Calculated properties

| formula | system | method | remark | energy difference ΔE relative to the rutile structure [meV per formula unit] |
|---|---|---|---|---|
| (Ga, Cl)-codoped TiO2 in the α-PbO2 structure (1 Ga_Ti + 1 Cl_O in 16 f.u.) | most stable of the configurations tested, unstressed | HSE06 on r2SCAN+rVV10 geometries | the same calculation in r2SCAN+rVV10 missed its lab check; the rutile cell can't hold a distortion that may lower it; these methods wrongly put other TiO2 phases below rutile; the α-PbO2-type cell's phonons weren't tested | 17.0 |